Crystal  Space group  System  Theory  Remark  Result
CsK<sub>3</sub>GaI<sub>5</sub>  P1  -  GGA-PBEsol  -  highest zone-centre vibration of the computed cell 118.7 cm⁻¹; energy of mixing from K4GaI5 and Cs4GaI5 in the I4 structure 10.35 meV/atom
Na2LiZr3Rh3Sn3  Imm2  -  GGA-PBEsol  doubtful  hole mass (harmonic mean over directions) 0.697 m_e
antifluorite Li2Te  Fm-3m  -1% biaxial strain in the (001) plane  r2SCAN+D3(BJ)  -  lowest optical phonon at the zone centre (negative if imaginary) 272.6 cm⁻¹; mean electronic relative permittivity 4.624; long-wavelength refractive index (mean over directions) 2.150; birefringence (extraordinary less ordinary index) 0.008
SrC2N2Se2  C2/c  -  GGA-PBEsol  -  formation energy -0.29 eV/atom
Pd<sub>6</sub>SnPb  Fm-3m  -  GGA-PBEsol  -  density of states within about 0.4 eV of the Fermi level 0.436 states/eV per atom; shear modulus (Hill average) 60.81 GPa; Young's modulus (Hill average) 162.9 GPa; highest zone-centre vibration of the computed cell 199.9 cm⁻¹; energy of mixing from Pd3Pb and Pd3Sn in the Pm-3m structure 4.449 meV/atom; Poisson's ratio (Hill average) 0.340
LiRuP2O6  R3  -  GGA-PBEsol  -  calculated band gap 0.00 eV
RuPt3  Cmmm  -  optB86b-vdW  -  volume 14.9 Å³/atom
barium selenide (BaSe)  P6<sub>3</sub>/mmc  -  PET-OMAD-S (machine-learned potential)  -  elastic constant C44 21.20 GPa; Poisson's ratio (Hill average) 0.296; longitudinal speed of sound in a polycrystal 3.415 km/s; transverse speed of sound in a polycrystal 1.838 km/s; elastic Debye temperature 187.0 K
AlBN<sub>2</sub>  Pmn2<sub>1</sub>  -1.5% biaxial strain parallel to (001), zero out-of-plane strain  DFT-LDA  -  calculated smallest direct gap 4.763 eV
CsO<sub>4</sub>I  F-43m  -  HSE  -  lowest optical phonon at the zone centre (negative if imaginary) -85.47 cm⁻¹
KLiSe  P4/nmm  -  DFT-LDA  -  calculated smallest direct gap 2.718 eV
Cu<sub>2</sub>PbGe<sub>3</sub>As<sub>6</sub>  P1  -  r²SCAN  -  density 5.962 g/cm³; mean distance to the nearest neighbour 2.409 Å; lattice constant a 6.958 Å; lattice constant b 6.972 Å; lattice constant c 6.998 Å; mean distance from Ge to its 4 nearest neighbours 2.478 Å
Sc<sub>6</sub>AlSn  P4/mmm  -  GGA-PBEsol  -  elastic constant C33 103.7 GPa; elastic constant C44 50.27 GPa; Poisson's ratio (Hill average) 0.259; longitudinal speed of sound in a polycrystal 5.487 km/s; transverse speed of sound in a polycrystal 3.128 km/s; elastic Debye temperature 372.7 K
nickel stannate (NiSnO<sub>3</sub>)  R-3  -2.25% axial strain in the [11-20] direction  vdW-DF2  -  largest spin moment on one atom 1.587 μB; energy relative to the unstrained cell 4.699 meV/atom; uniaxial stress, positive in tension -3.813 GPa
Ga3PO7  R3m  -  TASK  -  calculated band gap 5.53 eV
MoCo<sub>5</sub>  P-62m  -  mBEEF  doubtful  formation energy 0.12 eV/atom